Crystal  Symmetry  Method  Result
La3Sc2  R-3m  r2SCAN meta-GGA  average Bader volume of La 34.8 Å3; average Bader volume of Sc 27.6 Å3
Ag₉ZnGa₂  P4/mmm  r2SCAN meta-GGA  average Bader volume of Ag 17.4 Å3; average Bader volume of Zn 13.8 Å3; average Bader volume of Ga 15.6 Å3
La₂ZnSi₃  Fmmm  r2SCAN meta-GGA  average Bader volume of La 23.2 Å3; average Bader volume of Zn 18.4 Å3; average Bader volume of Si 22.1 Å3
Hf2CuSi2  C2/m  r2SCAN meta-GGA  average Bader volume of Hf 14.5 Å3; average Bader volume of Cu 13.9 Å3; average Bader volume of Si 18.0 Å3
LaAgTeS  R3̄m  r2SCAN+rVV10  average Bader volume of Ag 22.9 Å3; average Bader volume of La 21.9 Å3; average Bader volume of Te 36.5 Å3; average Bader volume of S 29.6 Å3
Sr₂RhZn₃  Pmm2  r2SCAN meta-GGA  average Bader volume of Sr 20.3 Å3; average Bader volume of Rh 29.5 Å3; average Bader volume of Zn 24.9 Å3
Fe3Ir  P2/m  r2SCAN meta-GGA  average Bader volume of Fe 11.1 Å3; average Bader volume of Ir 17.9 Å3
LiPdF₄  P2₁/c  r2SCAN meta-GGA  average Bader volume of Li 3.0 Å3; average Bader volume of Pd 12.2 Å3; average Bader volume of F 13.6 Å3
BaInF₅  Pmc2₁  r2SCAN meta-GGA  average Bader volume of Ba 23.1 Å3; average Bader volume of In 10.7 Å3; average Bader volume of F 13.5 Å3
Sc3RhGa5  P-62m  r2SCAN meta-GGA  average Bader volume of Sc 11.7 Å3; average Bader volume of Rh 21.8 Å3; average Bader volume of Ga 19.7 Å3
silver bismuth sulfide (AgBiS₂)  R3̄m  r2SCAN meta-GGA  average Bader volume of Ag 18.9 Å3; average Bader volume of Bi 21.7 Å3; average Bader volume of S 24.2 Å3
AuInS  P2₁/c  r2SCAN meta-GGA  average Bader volume of Au 25.9 Å3; average Bader volume of In 19.7 Å3; average Bader volume of S 23.9 Å3
In₂AlCrS₆  C2/c  r2SCAN meta-GGA  average Bader volume of In 18.3 Å3; average Bader volume of Al 4.7 Å3; average Bader volume of Cr 10.1 Å3; average Bader volume of S 26.3 Å3
Na2BeSnCl6  R3  r2SCAN+rVV10  average Bader volume of Na 9.6 Å3; average Bader volume of Be 2.1 Å3; average Bader volume of Sn 24.7 Å3; average Bader volume of Cl 34.5 Å3
CePmS₃  Pnma  r2SCAN meta-GGA  average Bader volume of Ce 19.7 Å3; average Bader volume of Pm 18.2 Å3; average Bader volume of S 27.1 Å3
K₂CdI₄  P2₁/m  r2SCAN+rVV10  average Bader volume of K 23.5 Å3; average Bader volume of Cd 22.3 Å3; average Bader volume of I 55.9 Å3